atomic Cl adsorbed on Si-terminated TaSi2(10-12) precovered with 15.7 F per nm², 1.53 nm² cell by r²SCAN+rVV10//rev-vdW-DF2 (remark: the same calculation in rev-vdW-DF2 missed its lab check on clean surfaces; the surface itself rearranges; the layer rearranges into a lower form than its reference; the search may have missed a lower arrangement of the layer; may include a further rebuilding of the surface) → binding energy to the surface (negative if bound) -2.67 eV, ΔE_ads relative to the clean surface (positive = weaker adsorption) 1.06 eV
amorphous indium gallium oxide with an atomic In:Ga ratio of 1:2, O atom (bonded to 2 Ga; 2.08 Å from the defect) at interstitial H (charge -1; as a hydroxyl; nearest metals Ga at 2.5 Å, In at 2.7 Å, Ga at 3.1 Å, In at 3.2 Å and Ga at 3.2 Å) by r2SCAN meta-GGA (remark: such values missed their lab check; a learned potential made the glass; the structure isn't a minimum in HSE06; metals trap two of the electrons, and in HSE06 such forms are almost never as stable as charge +1; includes a lasting rearrangement of the glass) → NQCC C_Q for ¹⁷O 5.15 MHz, quadrupole asymmetry parameter η 0.67